Computed values

| Formula | Case | Method | Remark | Energy difference from the AbA Ba stacking [meV per unit cell] | vdW gap d_vdW (atomic plane to atomic plane) [Å] | Electrostatic potential offset between vacuum plateaus (top minus bottom) [mV] | Interlayer shear phonon frequency with the layers treated as rigid [1/cm] | Layer-breathing mode (LBM) frequency for rigid layers [1/cm] |
|---|---|---|---|---|---|---|---|---|
| bilayer of boron phosphide on MoSSe (S-Mo-Se from the bottom) in AbA Cb stacking | stacking notation starts at the bottom, capitals mark anions, common in-plane lattice imposed on the layers | DFT-LDA | not checked against measurements | -26.76 | 3.267 | 909.6 | 30.5 | 57.8 |